We ran r2SCAN+rVV10 on r2SCAN geometries on cleavage through a sheet of Mn on Mo sites in the (001) plane of MoSi2 [I4/mmm] (C11b structure, 2.44 Mn per nm² or 1 per 4 primitive cells of the plane, neutral cell, cut between atomic planes 1.33 Å apart, with Si outermost on both sides) (remark: not checked against measurements) and found that its change in the rigid work of separation per Mn atom (from the pure crystal's) is -0.56 eV, its peak traction (in rigid separation, estimated at r2SCAN's peak opening) is 35.2 GPa and its relative change in the peak traction (from the pure crystal's, estimated at r2SCAN's peak opening) is -3.3 %.